First-principles data

F-terminated Si(110) (one F per surface Si atom), etch step (*Si)(*SiF)2SiF + Cl2(g) → (*Si)(*SiF)SiClF + *SiClF (Cl2 breaking the Si-Si chain bond), periodic slab with a lateral area of 1.25 nm²; r2SCAN+rVV10; length of the new Si-Cl bond in the product (shorter of two): 2.03 Å; length of the new Si-Cl bond in the product (longer of two): 2.03 Å